Simulation summary

Crystal	Symmetry	System	Functional	Average distance from each atom to its closest neighbor [Å]	Average Li-site bond length (6 nearest neighbors) [Å]
BaNi3Li2	P6/mmm	on the lattice of BaNi3Zn2	r²SCAN	2.579	2.471